First-principles data

Compound	Symmetry	Case	Method	Remark	Result
RhF$_3$ on the (111) surface of rhodium	-	-	rev-vdW-DF2	this method missed its lab check; some starts fell apart, so it may be short-lived	adsorption energy, with more negative values meaning stronger binding -3.71 eV; formation energy (reference species: Rh(s), HF(g), H$_2$(g)) 1.11 eV
HfO$_2$ on InGaZnO$_4$ (both amorphous)	-	O vacancy (charge +2; 6.5 Å into the amorphous InGaZnO4 from the interface; nearest its centre are Zn at 2.4 Å, In at 2.6 Å and Ga at 2.7 Å) in a stack	PBEsol on HSE06 geometries	atoms' shifts narrowly missed their lab check; one small model of the interface	initial-state O 1s core-level shift (CLS) in binding energy due to the defect for a single atom at 3.2 Å from its centre (3rd highest in value of 3 inequivalent sites there) 0.02 eV; initial-state O 1s core-level shift (CLS) in binding energy due to the defect for a single atom at 3.2 Å from its centre (2nd highest in value of 3 inequivalent sites there) 0.36 eV; defect-induced ΔE$_B$(O 1s) (initial state, one atom 3.2 Å from the defect center, highest of 3 distinct values there) 0.50 eV; defect-induced initial-state ΔE$_B$(O 1s) for one atom at a distance of 3.3 Å from the defect center 0.35 eV; defect-induced initial-state O 1s binding-energy shift averaged over 2 atoms 3.4 Å from the defect center 0.45 eV; initial-state ΔBE(O 1s) due to the defect (single atom, lower ΔBE of 2 site types 3.6 Å from defect center) 0.30 eV
clean Si0.75Ge0.25(001)-2×1	-	band of the antisymmetric Si-H stretch of SiH3 bonded to Si (one mode per cell) at the reacting site after the step SiH4(g) → SiH3* + H* (at the two atoms of one dimer (bare Si and bare Si)), 2.4 nm² cell	rev-vdW-DF2	the product may have lower forms	harmonic frequency ω 2146 cm^-1
cubic copper (Cu)	Fm$\bar{3}$m, cubic	In impurity on the (111) surface, unreconstructed vicinal (332) surface, close-packed B-type steps (triangular microfacet), terrace width 11.7 Å, one In atom per 7.6 Å of step length	r2SCAN+rVV10 on rescaled PBEsol geometries	not checked against measurements; sensitive to the k-mesh	energetic preference for the best step site over the best terrace site (positive for accumulation at steps) 0.18 eV; step energy change Δβ per unit length (In moved from terrace to step) -24 meV/Å; log₁₀(θ$_{step}$/θ$_{terrace}$) for the most favorable step and terrace sites in the dilute Boltzmann limit at 25 °C 3.0; log₁₀(θ$_{step}$/θ$_{terrace}$) for the most favorable step and terrace sites in the dilute Boltzmann limit at 200 °C 1.9; log₁₀(θ$_{step}$/θ$_{terrace}$) for the most favorable step and terrace sites in the dilute Boltzmann limit at 400 °C 1.3